Simulation summary

formula & symmetry & system & method & remark & result \\
\hline
hexagonal NaYPt$_2$As$_2$ & #194 & without spin polarization & DFT (r2SCAN) & - & formation energy -0.95 eV per atom \\
trigonal LiMnPO$_4$·3H$_2$O & #159 & - & r2SCAN+U+rVV10 & the magnetic order is undecided & net magnetic moment 0.00 μB per atom \\